First-principles data

compound  space group  functional  electron effective mass [m_e]
RbNaO  F-43m  LDA  0.33
NaScTe2  R-3m  OFR2  0.60